First-principles data

- RhCo (P4/mmm, tetragonal): DFT-PBEsol (remark: doubtful: it includes the strain energy of another functional's geometry) energy relative to the R-3m order 11.43 meV/atom
- CoFe (Pm3̄m, cubic): MACE-MPA-0 (machine-learned potential) (remark: doubtful: the cells may differ in a second way, such as a distortion that only some of them made, so their differences needn't come from the stated change) energy relative to the R-3m order -117.3 meV/atom
- NiFe (Fd-3m): DFT (LDA) (remark: doubtful: it includes the strain energy of another functional's geometry) energy relative to the R-3m order 17.25 meV/atom
- MgZnO₂ (P4/mmm, tetragonal): SevenNet-l3i5 (machine-learned potential) energy relative to the R-3m order 0.486 meV/atom